DFT results

Formula & Space group & System & lab value & Theory & Remark & Result \\
\hline
GeSi₂O₆ & C2 & neutral v_Ge defect, 36-site supercell, all Δμ = 0 relative to the elemental phases & - & SevenNet-l3i5 (machine-learned potential) & - & energy of formation 12.13 eV \\
NiCoFe₂B₂ & Cm & - & - & revPBE & doubtful: it includes the strain energy of another functional's geometry & formation energy per atom -0.21 eV/atom \\
(11-20)-oriented H₂Cd₂O₂BrCl surface & P3m1 & thickness t = 3.7 Å & - & DFT-r2SCAN & - & EA 3.78 eV \\
Sm-type lithium metal & - & Cd_Li defect (site 1 of 2), sublattice concentration 1/48 & - & DFT-PBE & - & ΔE_sub -0.76 eV \\
(11-20)-oriented AlScYN₃ surface & P3m1 & thickness t = 6.4 Å & - & DFT-PBE & - & ionization energy 3.40 eV \\
tetragonal γ-lithium aluminum oxide & - & - & formation enthalpy -1188.7 kJ/mol (γ, 298.15 K, solution calorimetry) & PBEsol+D3(BJ) & doubtful: it includes the strain energy of another functional's geometry & formation energy per atom -2.75 eV/atom \\
purple plague (AuAl₂) & - & (111) face, thickness t = 6.9 Å & - & MS2 & doubtful: it includes the strain energy of another functional's geometry & surface energy σ 1.24 J/m² \\
GaInAsSb & Pmm2 & neutral Sb_As defect, 32-site supercell, all Δμ = 0 relative to the elemental phases & - & DFT-PBEsol & - & energy of formation 0.25 eV \\
CdHgSTe & P3m1 & - & - & SevenNet-l3i5 (machine-learned potential) & without LO-TO splitting & highest Γ-point phonon frequency 239 cm⁻¹ \\
LaTe3 & - & Se substituting for Te (5-fold site) in a sheet, 1 in 24 & - & DFT-PBE & - & a 4.419 Å; height difference Δz between the highest and lowest atoms 9.554 Å; average distance from the dopant site to its 5 nearest neighbors 3.201 Å; per-atom area change ΔA/A0 -0.487 % \\
ZrHfGe₂O₈ & Pm & - & - & r2SCAN+D3(BJ) & - & formation energy per atom -2.71 eV/atom \\
InAlGa₂Y₂N₆ & P1 & neutral v_N defect (site 4 of 6), 36-site supercell, all Δμ = 0 relative to the elemental phases & - & DFT-PBE & - & energy of formation 2.73 eV \\
AlInCdO₄ & R3m & - & - & PW91 & doubtful: it includes the strain energy of another functional's geometry & formation energy per atom -1.89 eV/atom \\
Zr₂HfCN₂ & I4mm & - & - & SevenNet-0 (machine-learned potential) & - & c44 94.71 GPa \\
C54-titanium disilicide & - & Ta_Ti defect, sublattice concentration 1/12 & - & DFT-PBE & - & electronic density of states near the Fermi level (within about 0.4 eV) 0.343 states/eV per atom \\
Cd₂BaSb₂ & P-3m1 & neutral Hᵢ defect, 30-site supercell, all Δμ = 0 relative to the elemental phases & - & PBE+D3(BJ) & doubtful: it includes the strain energy of another functional's geometry & energy of formation 1.04 eV \\
Sb₂SeTe₂ & R3m & - & - & PBE+D3(BJ) & - & a 4.193 Å; lattice constant c 29.09 Å; mass density 6.498 g/cm^3; avg. NN distance rNN 2.953 Å; average layer-to-layer distance 9.698 Å \\
tetragonal barium peroxide & I4/mmm & - & - & LAK & - & theoretical band gap 2.83 eV \\
La2SO6 & C2/c & (001) surface, 15.9 Å film & - & DFT-PBE & - & ionization energy 4.73 eV \\
(110)-oriented NiPtSi₂ surface & P4mm & thickness t = 6.9 Å & - & DFT (LDA) & doubtful: it includes the strain energy of another functional's geometry & surface energy σ 1.08 J/m² \\
(110)-oriented aluminum antimonide surface & F-43m & thickness t = 13.1 Å & - & SevenNet-l3i5 (machine-learned potential) & - & surface energy σ 0.47 J/m² \\
Nb₆B₃C & Amm2 & - & - & PET-OMAD-S (machine-learned potential) & - & transverse elastic wave velocity in the polycrystal 4.317 km s⁻¹; Debye temperature from elastic constants 618.3 K \\
NiAs-type nickel(II) telluride & P6₃/mmc & neutral v_Ni defect, 32-atom simulation cell & - & DFT-r2SCAN & - & electronic density of states near the Fermi level (within about 0.4 eV) 0.580 states/eV per atom \\
Pb₅SnS₄Se₂ & Cmmm & - & - & DFT-PBEsol & - & mass density 7.604 g/cm^3; avg. NN distance rNN 2.931 Å; a 5.948 Å; b 17.79 Å; lattice constant c 5.947 Å; avg. distance from Pb to its 6 NNs 2.978 Å \\
Ni₃CoB₂ & Fmm2 & - & - & PET-OMat-S (machine-learned potential) & without LO-TO splitting & highest Γ-point phonon frequency 492 cm⁻¹ \\
ZnSiO3 & C2/m & - & - & DFT-PBEsol & doubtful & harmonic mean of the directional hole effective masses 2.210 m₀ \\
Ga2S2Se & Cc & (010) surface, 13.1 Å film & - & rev-vdW-DF2 & doubtful: it includes the strain energy of another functional's geometry & surface energy σ 0.55 J/m² \\
IrNi2Cu & Pmmm & - & - & PET-OMat-S (machine-learned potential) & - & VRH shear modulus G 87.94 GPa; VRH-averaged elastic modulus E 230.4 GPa; VRH Poisson's ratio 0.310; longitudinal sound speed in the polycrystalline material 4.992 km s⁻¹; transverse elastic wave velocity in the polycrystal 2.619 km s⁻¹; Debye temperature from elastic constants 380.1 K \\
CuZn & R-3m & (11-20) surface, 6.5 Å film & - & DFT (LDA) & - & avg. NN distance rNN 2.466 Å; slab thickness between the outermost nuclei 5.209 Å; min. internuclear distance 2.416 Å \\
TaVCa₂O₆ & P4/mmm & - & - & PET-OMat-S (machine-learned potential) & - & VRH shear modulus G 76.91 GPa; VRH-averaged elastic modulus E 199.6 GPa; c11 261.0 GPa; c12 135.3 GPa; c13 85.37 GPa; c33 347.9 GPa \\
(100)-oriented Pd₂GeSi surface & Pmn2₁ & thickness t = 3.5 Å & - & DFT-PBE & - & surface energy σ 1.03 J/m² \\
HfTiSi2 & P21/m & (010) surface, 7.4 Å film & - & DFT-PBE & - & E_vac − EF 3.75 eV \\